Calculated properties

Calculations on TiWTaAl in F-43m, cubic (constrained to the TiWMoAl lattice) with r²SCAN (remark: without LO-TO splitting) yield a top optical phonon of 347 cm⁻¹.